sodium cyanate (space group Ima2)
functional: PBE
net magnetic moment μ: 0.00 Bohr magnetons per atom